When HfNbCSi (R3m) is calculated with vdW-DF-cx, the DOS within ~0.2 eV of EF is 0.724 states/eV per atom and the average Fermi velocity is 3.286 10⁵ m/s.

When Mo2 Pt1 Rh1 (P3m1) is calculated with optB88-vdW, the DOS within ~0.2 eV of EF is 1.094 states/eV per atom.

When ordered IrNiSi0.5Ge0.5 (P3m1) is calculated with MS2, the DOS within ~0.2 eV of EF is 0.646 states/eV per atom.

We ran GGA-PBEsol on C5 Ta1 V4 (I4/mmm) and found that its DOS within ~0.2 eV of EF is 0.531 states/eV per atom.

We ran GGA-PBEsol on hcp Hf (P63/mmc) (+2% uniaxial strain along [11-20]) and found that its DOS within ~0.2 eV of EF is 0.806 states/eV per atom and its average Fermi velocity is 3.951 10⁵ m/s.

When Hf2ZrTiN4 (Pmm2) (-2% biaxial strain in the (001) plane) is calculated with GGA-PBE, the DOS within ~0.2 eV of EF is 0.350 states/eV per atom, the total energy per atom referenced to zero strain is 15.59 meV atom⁻¹ and the direction-averaged in-plane stress σip (positive for tension) is -11.08 GPa.

When Ga1 Mn2 Si1 (Pmn2_1) (FM state) is calculated with GGA-PBE, the DOS within ~0.2 eV of EF is 0.759 states/eV per atom, the degree of spin polarisation around EF is -26.84 % and the maximum spin magnetic moment on a single atom is 2.253 μ_B.

We ran vdW-DF-cx on ScCd2 (P6/mmm) (at 3 GPa) and found that its DOS within ~0.2 eV of EF is 0.699 states/eV per atom and its average Fermi velocity is 5.004 10⁵ m/s.

When Sc2Ni2Sn (P4/mbm) (-1.5% uniaxial strain along [001]) is calculated with GGA-PBE, the DOS within ~0.2 eV of EF is 0.689 states/eV per atom, the total energy per atom referenced to zero strain is 0.956 meV atom⁻¹ and the uniaxial stress (tension positive) is -1.048 GPa.

We ran r²SCAN on rock salt HfN (Fm-3m) and found that its DOS within ~0.2 eV of EF is 0.300 states/eV per atom and its average Fermi velocity is 11.03 10⁵ m/s.

When Se1 Te1 Zr1 (R3m) is calculated with LDA (VWN) (remark: doubtful), the DOS within ~0.2 eV of EF is 0.330 states/eV per atom.

We ran GGA-PBEsol on Ag1 Cu1 S1 (P4/nmm) (under 12 GPa pressure) (remark: doubtful) and found that its DOS within ~0.2 eV of EF is 0.071 states/eV per atom.

When C1 Ti1 W1 (P3m1) (under biaxial strain of -2% in the (10-10) plane) is calculated with GGA-PBEsol, the DOS within ~0.2 eV of EF is 0.383 states/eV per atom, the average Fermi velocity is 2.388 10⁵ m/s, the total energy per atom referenced to zero strain is 15.59 meV atom⁻¹ and the direction-averaged in-plane stress σip (positive for tension) is -10.11 GPa.

We ran GGA-PBE on ordered AuGaS1.5Se0.5 (Pm) and found that its DOS within ~0.2 eV of EF is 0.261 states/eV per atom.

We ran GGA-PBE on perovskite CaPdH3 and found that its DOS within ~0.2 eV of EF is 0.138 states/eV per atom.

We ran GGA-PBEsol on ordered NbAs0.25P0.75 (Pmm2) (under biaxial strain of -1% in the (001) plane) and found that its DOS within ~0.2 eV of EF is 0.153 states/eV per atom, its total energy per atom referenced to zero strain is 3.986 meV atom⁻¹ and its direction-averaged in-plane stress σip (positive for tension) is -3.815 GPa.

When AgCuSn2 (P3m1) is calculated with PBE+D3, the DOS within ~0.2 eV of EF is 0.431 states/eV per atom.

We ran r²SCAN on BaPbSn2Se6 (P4/mmm) and found that its DOS within ~0.2 eV of EF is 0.371 states/eV per atom.

When Sb1 Sn1 (P-6m2) is calculated with GGA-PBE, the DOS within ~0.2 eV of EF is 0.530 states/eV per atom.

When Ga3 La1 Pd2 (P6/mmm) is calculated with r²SCAN, the DOS within ~0.2 eV of EF is 0.383 states/eV per atom.

We ran GGA-PBE on ordered MnSe0.5Te0.5 (P-6m2) (under biaxial strain of +0.5% in the (11-20) plane) (remark: doubtful) and found that its DOS within ~0.2 eV of EF is 0.085 states/eV per atom.

We ran GGA-PBEsol on Ni (Fm-3m) and found that its DOS within ~0.2 eV of EF is 1.639 states/eV per atom, its average Fermi velocity is 2.893 10⁵ m/s, its degree of spin polarisation around EF is -78.91 %, its Hill shear modulus is 108.2 GPa, its E_Hill is 280.8 GPa and its elastic modulus C12 is 186.3 GPa. When it is measured, the shear modulus is 76 GPa (fcc), the Young's modulus is 199.5 GPa (fcc) and the C12 is 150 GPa (rounded values).

We ran GGA-PBE on Se4 Sn1 W1 (P-6m2) (under biaxial strain of -1.2% in the (0001) plane) and found that its DOS within ~0.2 eV of EF is 0.356 states/eV per atom.

We ran LDA on B2 CoAl and found that its DOS within ~0.2 eV of EF is 0.392 states/eV per atom, its Hill shear modulus is 123.4 GPa, its E_Hill is 309.1 GPa, its elastic modulus C11 is 322.2 GPa, its elastic modulus C12 is 150.2 GPa and its elastic modulus C44 is 157.3 GPa. When it is measured, the Young's modulus is 300 GPa (B2, 250 K).

When ordered W0.25Mo0.75 (P2/m) (+2.4% uniaxial deformation along [001], cell otherwise fixed) is calculated with r²SCAN, the DOS within ~0.2 eV of EF is 0.514 states/eV per atom, the average Fermi velocity is 7.521 10⁵ m/s and the uniaxial stress (tension positive) is 10.44 GPa.

When MnCoPt2Ni4 (Pmm2) is calculated with GGA-PBE, the DOS within ~0.2 eV of EF is 1.139 states/eV per atom, the degree of spin polarisation around EF is -61.01 % and the maximum spin magnetic moment on a single atom is 3.575 μ_B.

When Li3Pd (I4/mmm) is calculated with GGA-PBEsol, the DOS within ~0.2 eV of EF is 0.290 states/eV per atom, the Hill shear modulus is 10.76 GPa, the E_Hill is 29.56 GPa, the elastic modulus C11 is 57.76 GPa, the elastic modulus C12 is 21.24 GPa and the elastic modulus C13 is 38.89 GPa.

We ran GGA-PBE on S3 Se1 Sn1 V1 (P3m1) and found that its DOS within ~0.2 eV of EF is 0.395 states/eV per atom, its degree of spin polarisation around EF is 75.31 % and its maximum spin magnetic moment on a single atom is 1.161 μ_B.

We ran RPBE on Ag1 Al2 Cu4 Ni1 (R3m) and found that its DOS within ~0.2 eV of EF is 0.305 states/eV per atom.

We ran GGA-PBEsol on Al1 As2 Ga2 N1 (P3m1) and found that its DOS within ~0.2 eV of EF is 0.107 states/eV per atom.

We ran vdW-DF-cx on Mo6 Ni1 Pt1 (P4/mmm) (constrained to the Fe6PtNi lattice) and found that its DOS within ~0.2 eV of EF is 1.063 states/eV per atom.

When Ba2 Mn1 Ni1 O6 (P4/mmm) is calculated with GGA-PBE, the DOS within ~0.2 eV of EF is 0.943 states/eV per atom, the degree of spin polarisation around EF is 1.03 % and the maximum spin magnetic moment on a single atom is 2.378 μ_B.